Calculated properties

Formula; Space group; System; Functional; Strong-absorption onset (α = 10 μm⁻¹) [eV]; Optical reflectance for 589 nm light [%]; RI at 589 nm; k (589 nm); RI at 193 nm; k (193 nm)
MgHfIrAl; F-43m, no. 216; -; B3PW91; 2.700; 39.13; 4.341; 0.000; 2.030; 3.344
bismuth tantalate (BiTaO4); C2, no. 5; -; DD-r2SCANH; 5.302; 13.66; 2.172; 0.000; 2.880; 1.436
NaAuF2; P6_3/mmc, no. 194; on the lattice of NaAgF2; HSE06; 3.711; 10.38; 1.950; 0.027; 1.598; 0.663
Sr2HfS4; I4/mmm, no. 139; on the lattice of Ba2HfS4; r2SCAN; 2.544; 23.92; 2.908; 0.124; 2.111; 1.457